DFT results

Crystal	Symmetry	Case	Method	Remark	Result
NiYC2	Amm2, no. 38	under biaxial strain of -3% in the (001) plane, other dimensions fixed	LDA	-	density of states within about 0.2 eV of the Fermi level 0.331 states/eV per atom; mean Fermi velocity 3.433 10⁵ m/s; energy relative to the unstrained cell 29.56 meV/atom; mean in-plane stress, positive in tension -14.32 GPa
SnPbSeTe	R3m	-	LDA	-	lowest optical phonon at the zone centre (negative if imaginary) 17.97 cm⁻¹
cubic perovskite Rh3YB	-	-	r²SCAN	-	Poisson's ratio (Hill average) 0.297; longitudinal speed of sound in a polycrystal 5.889 km/s; transverse speed of sound in a polycrystal 3.167 km/s; elastic Debye temperature 430.5 K
TeMoO6	P4/mbm, no. 127	-	PBEsol	doubtful: the gap is so narrow that the bands may be inverted	electron effective mass 0.17 electron masses
MgBaNa2P2O8	P-3, no. 147	(0001) biaxial strain, ε = -0.75%	HSE06@PBE	-	computed smallest direct gap 7.130 eV
Ba2ZrTiO6	Fm-3m	-	HSE06	-	computed smallest direct gap 3.913 eV
SrCuH3	Pm-3m, no. 221	-	PBEsol	without LO-TO splitting	highest zone-center phonon 1031 cm⁻¹
ordered NiZnSb0.5As0.5	P4mm, no. 99	-	r²SCAN	-	density of states within about 0.2 eV of the Fermi level 0.392 states/eV per atom
GeSiN2O	Cc, no. 9	-	PBE	-	lattice constant a 9.210 Å; lattice constant b 5.685 Å; lattice constant c 5.030 Å; density 3.650 g/cm³; mean distance to the nearest neighbour 1.707 Å; β of the conventional cell 90.70 °
TiZrHfN3	Imm2, no. 44	+0.75% strain applied along the [100] axis	SevenNet-l3i5 (machine-learned potential)	-	volume 11.3 Å³ per atom
MnSc3BC3	Cm, no. 8	-	SevenNet-0 (machine-learned potential)	-	volume 11.7 Å³ per atom
MoNbTi2O8	Pm, no. 6	-	PET-OMat-S (machine-learned potential)	-	volume 11.7 Å³ per atom
Ge3Si	C2/m	+2% uniaxial strain along [001]	LDA	-	lowest optical phonon at the zone centre (negative if imaginary) 61.17 cm⁻¹
MnFe4Pd5	P2/m	-	MACE-MPA-0 (machine-learned potential)	-	formation energy -0.07 eV per atom
LaYO3	P3m1	-1% biaxial strain in the (10-10) plane	HSE06@PBE	-	computed band gap 5.84 eV
SnSiGeAs4	P2, no. 3	(001) biaxial strain, ε = -0.5%	PBE	-	energy relative to the unstrained cell 0.314 meV/atom; mean in-plane stress, positive in tension -0.407 GPa